Within r2SCAN, Pd5Pt2 (C2/m) is found to have an elastic stiffness constant C$_{44}$ of 90.7 GPa, an elastic stiffness constant C$_{55}$ of 48.6 GPa, an elastic stiffness constant C$_{66}$ of 86.7 GPa, an elastic stiffness constant C$_{15}$ of -26.4 GPa, an elastic stiffness constant C$_{25}$ of 6.0 GPa and an elastic stiffness constant C$_{35}$ of 29.6 GPa.

Zn$_2$Cu$_2$Ba$_3$P$_4$ (P$\bar{3}$m1) was studied in r2SCAN, where its L* equals 69, its a* (CIELAB colour) equals 0.00, its CIELAB b* (+ yellow, − blue) equals 5 and its chroma in the CIE L*a*b* colour space equals 5.